Calculated properties

Task: estimate the DFT (r2SCAN) result for Hg3Mg2S6Se4Zn5 (#5).
Answer: volume per atom 23.2 Å³/atom

Q: What does r2SCAN+SOC give for the point defect Au_Rh^0 in Au2RhY (#139) (36-atom host supercell, chemical potentials taken from the elemental phases) (remark: doubtful: it includes the strain energy of another functional's geometry)?
A: The energy of formation is -0.36 eV.

Task: estimate the DFT (r2SCAN) result for the (010) surface of Si5CGe4 (Cm) (5.6 Å film) (remark: doubtful).
Answer: vacuum work function 5.02 eV

Q: What does LAK give for the point defect V_Zn^0 (site 2 of 4) in AgMg3Zn8 (#156) (36-atom host supercell)?
A: The average DOS within approximately ±0.4 eV of the Fermi level is 0.231 states/eV per atom.

Task: estimate the MACE-MPA-0+D3(BJ) (machine-learned potential) result for the point defect V_O^0 (site 1 of 4) in AlFO4Se (#2) (28-atom host supercell, chemical potentials taken from the elemental phases) (remark: doubtful).
Answer: energy of formation 1.24 eV

Task: estimate the hybrid DFT (HSE06) result for the point defect Pd_Cu in CuNb4Si (#124) (site fraction 1/8).
Answer: average DOS within approximately ±0.4 eV of the Fermi level 0.669 states/eV per atom

Q: What does DFT (PBEsol) give for the point defect Lu_Sc (next to 4 Cu, 7 Ga and 4 Sc) in Cu2Ga3Sc3 (#63) (site fraction 1/18)?
A: The substitution energy is 0.06 eV.

Q: What does vdW-DF2 give for the point defect V_Ag^0 (site 2 of 2) in Ag2Au10La (#2) (26-atom host supercell)?
A: The average DOS within approximately ±0.4 eV of the Fermi level is 0.295 states/eV per atom.

Task: estimate the DFT (r2SCAN) result for Ga6LaNi2Pt2 (#38).
Answer: average distance from Ni to its 8 nearest neighbors 2.532 Å

Q: What does r2SCAN+rVV10 give for the point defect Tl_In in AgInSe3Zn (#8) (site fraction 1/6)?
A: The substitution energy is 1.16 eV.

Task: estimate the hybrid DFT (HSE06) result for the (010) surface of TaNbNi (Fddd) (6.3 Å film).
Answer: computed energy gap 0.00 eV

Q: What does GAM give for CrPd3Ti4(110) (#123) (d_slab = 10.3 Å) (remark: doubtful)?
A: The vacuum work function is 3.90 eV.

Task: estimate the PET-MAD-S 1.6 (machine-learned potential) result for Ir8Pd (#139).
Answer: volume per atom 14.3 Å³/atom

Task: estimate the DFT (PBEsol) result for the point defect V_Al^0 (7-fold site) in Al7Cu2LaY2 (#12) (36-atom host supercell, chemical potentials taken from the elemental phases).
Answer: energy of formation 2.24 eV

Task: estimate the BLYP result for Ge6Ir7Y4 (#229).
Answer: heat of formation -0.81 eV atom⁻¹

Q: What does r2SCAN+SOC give for the (100) surface of PdAg3 (Pmmn) (9.3 Å film)?
A: The surface energy is 1.05 J/m^2.